With transition-state theory on r2SCAN+rVV10, we obtain for one HCl molecule in TiSi2O6 glass (at one cell's bottleneck, in a ring of 1 Ti, 7 Si and 8 O atoms, centred 1.76 Å from the nearest atom of the undisturbed glass, closest contact H to O 1.69 Å) (remark: not checked against measurements; a learned potential made the glass; bonds of the glass change; for the intact gas, which may also react with the glass; counted from a lower form of the glass; uncertain by an order of magnitude or more; a real film may be far more permeable) a log10 of the permeability in mol/(m s Pa) (that cell's, dilute gas, 200 °C) of -40.5, a log10 of the permeability in mol/(m s Pa) (that cell's, dilute gas, 400 °C) of -33.2 and a log10 of the permeability in mol/(m s Pa) (that cell's, dilute gas, 900 °C) of -25.6.